Crystal  Space group  Functional  Electron drift mobility μ computed using AMSET at a carrier density of 10¹⁹ cm⁻³ and 900 K [cm² V⁻¹ s⁻¹]
platinum diiodide  R-3  AMSET without the carriers' screening of phonons (r2SCAN's bands fitted to HSE06's, with spin-orbit coupling)  3